With r²SCAN+rVV10, we obtain for monoclinic As4 Sb4 Se5 Te1 (P2/m) a ΔH<sub>mix</sub> relative to As<sub>2</sub>Sb<sub>2</sub>Te<sub>3</sub> (R-3m) and As<sub>2</sub>Sb<sub>2</sub>Se<sub>3</sub> (R-3m) of 15.22 meV atom⁻¹.